First-principles data

With CCSD(T)//ωB97X-D3(BJ), we obtain for the Br-loss channel forming CClBr2⁻ in DEA to gaseous CClBr3 (remark: not checked against measurements) a minimum energy thermochemically required for the reaction at 0 K of -0.03 eV.
Calculations on dissociative electron attachment to gas-phase Mo(C2H4)(CO)5 producing Mo(CO)5⁻ and C2H4 with ωB97M-V//ωB97X-D3(BJ) (remark: not checked against measurements) yield a minimum energy thermochemically required for the reaction at 0 K of -0.59 eV.